With HSE06, we obtain for Na2PtSe2 in Cmc21 a calculated band gap of 1.8 eV.

With HISS, we obtain for Ir5Al4Ge in P4/mmm (-1% uniaxial strain along [110]) a calculated band gap of 0.0 eV.